DFT results

When Cd substituting for In in ScInN2 in C2/c (1 in 8) is calculated with HSE06 hybrid DFT, the calculated largest energy gap near the Fermi level is 2.543 eV and the calculated E_LUMO − E_HOMO is 0.000 eV.

When a Sc-on-Cu substitution in stannite-type copper cadmium tin selenide (1 in 10) is calculated with PBE0 (remark: doubtful), the calculated largest energy gap near the Fermi level is 0.725 eV. Experiment gives undoped Cu2CdSnSe4 (I-42m) a band gap of 0.9 eV.

When a neutral Se-on-S antisite (site 2 of 4) in Pb4S3Se in P-1 (32-atom cell) is calculated with vdW-DF3-opt2, the calculated largest energy gap near the Fermi level is 0.354 eV and the calculated E_LUMO − E_HOMO is 0.354 eV.

We ran GGA-PBEsol on N substituting for O (next to 1 Mo) in MoO3 in Pnna (1 in 24) (remark: doubtful) and found that its calculated largest energy gap near the Fermi level is 0.726 eV. Measurements on undoped MoO3 (Pnma) find an optical gap of 3.05 eV.

We ran r2SCAN meta-GGA on Ag2 Al1 As1 S4 in No. 1 and found that its calculated largest energy gap near the Fermi level is 1.651 eV and its calculated E_LUMO − E_HOMO is 1.651 eV.

When Ni5 Sn5 Ta4 in No. 82 is calculated with GGA-PBEsol, the calculated largest energy gap near the Fermi level is 0.502 eV and the calculated E_LUMO − E_HOMO is 0.502 eV.

We ran r2SCAN meta-GGA on a Mo-on-Ru substitution in 6H-perovskite Ba3CaRu2O9 (1 in 4) (remark: not the ground state) and found that its calculated largest energy gap near the Fermi level is 0.314 eV and its calculated E_LUMO − E_HOMO is 0.314 eV.

We ran GGA-PBEsol on an In-on-Si substitution in Mg3 O8 Si2 Zn1 in No. 164 (1 in 6) and found that its calculated largest energy gap near the Fermi level is 3.535 eV and its calculated E_LUMO − E_HOMO is 0.000 eV.

We ran DD-r2SCANH on hafnium vanadate in No. 205 and found that its calculated largest energy gap near the Fermi level is 5.434 eV and its calculated E_LUMO − E_HOMO is 5.434 eV.

When a Ga-on-In substitution in Al1 Cl4 Hg2 In1 in No. 8 (1 in 4) is calculated with DSH+SOC, the calculated largest energy gap near the Fermi level is 1.620 eV and the calculated E_LUMO − E_HOMO is 1.620 eV.

We ran GGA-PBEsol on an As-on-S substitution in Be2 S1 Se1 in No. 122 (1 in 8) and found that its calculated largest energy gap near the Fermi level is 1.734 eV and its calculated E_LUMO − E_HOMO is 0.000 eV.

When a P-on-Se substitution (site 2 of 4) in Ga3 In1 Se4 in No. 25 (1 in 16) is calculated with HSE12, the calculated largest energy gap near the Fermi level is 1.130 eV, the calculated E_LUMO − E_HOMO is 0.051 eV and the largest single-site spin moment (m_max) is 0.235 μB.